First-principles data

We ran hybrid DFT (HSE06) on Mo on the Mg site in tetragonal strontium magnesium molybdate (remark: further charges may be stable) and found that its transition level above valence band (+4/+3) is 3.12 eV, its transition level below conduction band (+4/+3) is 0.43 eV, its transition level above valence band (+3/+2) is 3.24 eV, its transition level below conduction band (+3/+2) is 0.31 eV, its transition level above valence band (+2/+1) is 3.24 eV and its transition level below conduction band (+2/+1) is 0.30 eV.

When N on the In site in In2AlN3 in Cmc21 is calculated with r²SCAN with HSE06 band edges, the transition level above valence band (+2/0) is 1.04 eV and the transition level below conduction band (+2/0) is 1.02 eV.

When an In-site vacancy in In2SnO5 in Cmcm is calculated with hybrid DFT (HSE06) (remark: further charges may be stable), the transition level above valence band (+2/+1) is 0.75 eV, the transition level below conduction band (+2/+1) is 2.17 eV, the transition level above valence band (+1/0) is 1.62 eV, the transition level below conduction band (+1/0) is 1.30 eV, the transition level above valence band (0/-2) is 1.95 eV and the transition level below conduction band (0/-2) is 0.98 eV.

When a Sb-site vacancy in zinc-blende gallium antimonide is calculated with hybrid DFT (HSE06) (remark: v_Sb can rearrange into a lower defect; at or just beyond a band edge in HSE06), the transition level above valence band (+3/+1) is -0.08 eV and the transition level below conduction band (+3/+1) is 0.84 eV.